Computed values

| compound | symmetry | system | method | remark | substitutional energy [eV] |
|---|---|---|---|---|---|
| PdHfTe4 | P-3m1, No. 164 | Cl-for-Te substitution (next to 3 Pd), 1 of 16 replaced | OFR2 | doubtful: it includes the strain energy of another functional's geometry | -0.33 |
| Nb8CN3 | P-3m1, No. 164 | O-for-N substitution (site 2 of 2), 1 of 12 replaced | HSE06 | - | -0.32 |